First-principles data

BiBO₃ (bismuth orthoborate) (space group R3m, #160)
functional: r²SCAN+D4
calculated minimum vertical gap between the valence and conduction bands: 4.11 eV